[revPBE] HfTiCN (P4/mmm): density of states within about 0.2 eV of the Fermi level = 0.299 states/eV per atom, mean Fermi velocity = 6.616 10⁵ m/s
[r2SCAN+rVV10] TaAs (P6₃/mmc): density of states within about 0.2 eV of the Fermi level = 0.304 states/eV per atom
[DFT (PBEsol)] In₂PSb (R3m), +1.5% [0001] uniaxial strain, lateral dimensions fixed: density of states within about 0.2 eV of the Fermi level = 0.051 states/eV per atom, energy relative to the unstrained cell = 1.612 meV/atom, uniaxial stress, positive in tension = 1.478 GPa
[DFT (PBEsol)] body-centered cubic Sr, +0.8% isotropic strain within the (001) plane: density of states within about 0.2 eV of the Fermi level = 1.134 states/eV per atom, energy relative to the unstrained cell = 0.076 meV/atom, mean in-plane stress, positive in tension = 0.066 GPa
[DFT (r2SCAN)] TiMoN2 (P63/mmc), at 12 GPa: density of states within about 0.2 eV of the Fermi level = 0.585 states/eV per atom
[DFT (r2SCAN)] TaRuSr₂O₆ (P4/mmm), +0.8% isotropic strain within the (001) plane: density of states within about 0.2 eV of the Fermi level = 0.198 states/eV per atom, spin polarisation near the Fermi level = -80.73 %, largest spin moment on one atom = 0.829 μB, energy relative to the unstrained cell = 2.001 meV/atom, mean in-plane stress, positive in tension = 3.465 GPa
[DFT (PBE)] MnCoPtNi5 (Pmmm), -1% biaxial strain in the (001) plane: density of states within about 0.2 eV of the Fermi level = 1.257 states/eV per atom, spin polarisation near the Fermi level = -45.69 %, largest spin moment on one atom = 3.300 μB, energy relative to the unstrained cell = 2.620 meV/atom, mean in-plane stress, positive in tension = -3.565 GPa
[DFT (PBEsol)] GeSb2Te4 (R-3m) (remark: doubtful): density of states within about 0.2 eV of the Fermi level = 0.321 states/eV per atom
[DFT (r2SCAN)] TiHfO₂ (R3̄m): density of states within about 0.2 eV of the Fermi level = 0.606 states/eV per atom, mean Fermi velocity = 4.026 10⁵ m/s
[DFT (PBE)] RuTaO₄ (Cmmm), same cell size and shape as TaNbO₄: density of states within about 0.2 eV of the Fermi level = 0.579 states/eV per atom
[DFT (PBE)] Ti₂TaZrSi₄ (Pmm2): density of states within about 0.2 eV of the Fermi level = 0.527 states/eV per atom
[SCAN] CsCl-type AlRh (remark: doubtful): density of states within about 0.2 eV of the Fermi level = 0.221 states/eV per atom